DFT results

HSE06 run on triclinic ordered Ag2Si0.25Ge0.75S3 (P1) finished: calculated band gap = 2.2 eV
PBEsol run on hexagonal BaInP (P6_3/mmc) finished: calculated band gap = 0.0 eV
HSE06+D3 run on monoclinic CF2OS (P2_1/c) finished: calculated band gap = 5.0 eV
HSE06 run on orthorhombic Ge3Se2S (Amm2), (001) biaxial strain, ε = +1.6% finished: calculated band gap = 0.0 eV